Calculated properties

transition-state theory on rev-vdW-DF2//r²SCAN+rVV10 (no better than guessing on published processes) run on bare Co(0001) versus amorphous HfO2 with 6.7 OH per nm², initial uptake of MoO2Cl2 after the inhibitor (dimethylamino)trimethylsilane (100 Pa; a full layer wherever it stays), precursor at 10 Pa (remark: this method missed its lab check on sticking probabilities; first steps on ideal surfaces, not a film's selectivity; one patch of a glass that a learned potential made; this approach missed its lab check on selectivity; uptake on Co(0001) is rough) finished: lg of the substrate-to-substrate uptake rate ratio, Co(0001) divided by HfO₂, T = 250 °C = 5.0